DFT results

With r²SCAN, we obtain for a 2D slab of MoS$_2$ (molybdenum disulphide) an EA of 4.39 eV.
With PBEsol+D3(BJ), we obtain for a 2D slab of GaS (gallium(II) sulfide) an EA of 3.56 eV.
With r²SCAN, we obtain for a 2D slab of BiSBr (bismuth sulfobromide) (ε$_{biax}$ = +1.5% in plane) an EA of 5.19 eV.
With LDA, we obtain for a 2D slab of Bi$_3$SbTe$_6$ (ε$_{biax}$ = +0.8% in plane) an EA of 4.88 eV.
With HSE06@PBE, we obtain for a 2D slab of Pb$_2$SSe (uniaxial strain ε$_{yy}$ = -2%, y in-plane and ⊥ shortest lattice vector) (remark: doubtful) an EA of 2.96 eV.
Calculations on a 2D slab of Bi$_2$Se$_2$Te (ε$_{biax}$ = +0.75% in plane) with PBE yield an EA of 4.97 eV.
Calculations on a 2D slab of GeSe (germanium selenide) with HSEsol (remark: doubtful) yield an EA of 3.16 eV.
With LDA, we obtain for a 2D slab of Bi$_2$S$_3$ (bismuth(III) sulfide) (in the unit cell of Bi$_2$Se$_3$) an EA of 5.93 eV.
Calculations on a 2D slab of Hf$_2$TiSnS$_8$ (ε$_{biax}$ = +3.2% in plane) with HSE06 yield an EA of 5.53 eV.
With vdW-DF-cx, we obtain for a 2D slab of Ga$_2$SeS (ε$_{biax}$ = +1% in plane) (remark: doubtful) an EA of 4.18 eV.
With MS2, we obtain for a 2D slab of HfS$_2$ (hafnium disulfide) an EA of 5.13 eV.
Calculations on a 2D slab of InAsSTe$_2$ (in the unit cell of InSbSTe$_2$) with PW91 (remark: doubtful) yield an EA of 5.75 eV.